| Crystal | Case | Method | Calculated direct band gap [eV] | measured |
|---|---|---|---|---|
| chalcopyrite magnesium germanium diphosphide | +2.25% shear deformation between [100] and [001] | WC | 1.305 | unstrained MgGeP2 (sphalerite, F-43m): band gap = 2.0 eV |
| pyrite-type zinc dioxide | under biaxial strain of +1% in the (110) plane | QSGW | 6.409 | - |